First-principles data

At the DFT (PBE) level, the γ-TiCu (100) surface (space group #129) (9.4 Å film) shows a mean distance to the nearest neighbour of 2.581 Å, a distance between the film's outermost nuclei of 7.736 Å and a shortest distance between two atoms of 2.547 Å. According to DFT (PBEsol), a (11-20) slab of niccolite (nickel arsenide) (7.2 Å film) has a mean distance to the nearest neighbour of 2.332 Å, a distance between the film's outermost nuclei of 5.524 Å and a shortest distance between two atoms of 2.290 Å.